| crystal | case | functional | remark | result |
|---|---|---|---|---|
| H-covered Ge(100)-(2×1) at 1 ML (one H per dimer atom) | reaction Ge-H* + WF6 → Ge-F* + WHF5 (ligand's swap with surface hydrogen), slab model with a 1.28 nm² lateral cell | transition-state theory on r2SCAN+rVV10 | not checked against measurements; a higher saddle may lie on the way; the products lie above the transition state | common logarithm of the barrier-crossing frequency per free site, in s⁻¹, from the gas at 1 Torr and 100 °C -8.2; common logarithm of the barrier-crossing frequency per free site, in s⁻¹, from the gas at 1 Torr and 200 °C -6.2; common logarithm of the barrier-crossing frequency per free site, in s⁻¹, from the gas at 1 Torr and 300 °C -4.9; common logarithm of the barrier-crossing frequency per free site, in s⁻¹, from the gas at 1 Torr and 400 °C -3.9; log10[k(100 °C)/s⁻¹], starting from the adsorbed state -1.8; log10[k(200 °C)/s⁻¹], starting from the adsorbed state 1.0 |
| H-terminated Si(111) (one H per surface Si atom) | etch step (*Si)3Si(CH3) + HF(g) → (*Si)2SiF(CH3) + *SiH (HF breaking the Si-Si back bond), simulation box with 1.15 nm² in-plane area | transition-state theory on HSE06-D3(BJ)//r2SCAN+rVV10 with a ωB97M-V cluster correction | r2SCAN+rVV10 missed its lab check on barriers; a lower path may exist | log10 of the elementary-step rate per free surface site in s⁻¹ from the gas at p = 1 Torr and T = 25 °C -30.6; log10 of the elementary-step rate per free surface site in s⁻¹ from the gas at p = 1 Torr and T = 250 °C -16.2; log10 of the elementary-step rate per free surface site in s⁻¹ from the gas at p = 1 Torr and T = 600 °C -8.4; log base 10 of the per-second reaction rate constant of the adsorbed species at 25 °C -23.9 |
| low-cristobalite SiO₂(101) with 4.9 F per nm² | ligand transfer F* + B(CH3)3 → CH3* + BF(CH3)2, which hands CH3 to a top Si atom (originally bonded to 3 O and 1 F), periodic surface cell, 1.63 nm² in area | transition-state theory on r2SCAN+rVV10 | this method missed its lab check on barriers | log10 of the gas-surface reaction rate per open site in s⁻¹ at 1 Torr and 150 °C, gas phase as the initial state -19.6; log10 of the gas-surface reaction rate per open site in s⁻¹ at 1 Torr and 250 °C, gas phase as the initial state -16.0; log10 of the gas-surface reaction rate per open site in s⁻¹ at 1 Torr and 350 °C, gas phase as the initial state -13.5; log10 of the kinetic constant in s⁻¹ for the adsorbed molecule passing over the barrier at 150 °C -11.5; log10 of the kinetic constant in s⁻¹ for the adsorbed molecule passing over the barrier at 250 °C -7.4; log10 of the kinetic constant in s⁻¹ for the adsorbed molecule passing over the barrier at 350 °C -4.6 |
| (0001) face of β-Si₃N₄ bearing 6.0 NH₂ and 6.0 NH per 100 Å² | reaction N-SiH2(NEt2)* + N2H4 → N-SiH2(NHNH2)* + HNEt2 (co-reactant's ligand exchange; following N-H* + SiH2(NEt2)2 → N-SiH2(NEt2)* + HNEt2; the grafted Si is bonded to one NH of the surface), simulation box cross-sectional area: 1.50 nm2 | transition-state theory on RPBE//r2SCAN+rVV10 | r2SCAN+rVV10 missed its lab check on barriers | common logarithm of the reaction rate in s⁻¹ per open site under 1 Torr of reactant gas at 100 °C -17.9; common logarithm of the reaction rate in s⁻¹ per open site under 1 Torr of reactant gas at 200 °C -13.8; common logarithm of the reaction rate in s⁻¹ per open site under 1 Torr of reactant gas at 300 °C -11.0; common logarithm of the reaction rate in s⁻¹ per open site under 1 Torr of reactant gas at 400 °C -9.1 |